DFT results

Crystal	System	Method	Remark	¹⁷O quadrupolar coupling constant C_Q [MHz]	η_Q
low-density non-crystalline InGaZnO4 (mass density 5.24 g/cm³)	O atom (bonded to 2 In, 1 Ga and 1 Zn at 1.88 to 2.21 Å), quenched, defect-free, sample ID 3	r2SCAN	such values missed their lab check; a learned potential made the glass	2.89	0.32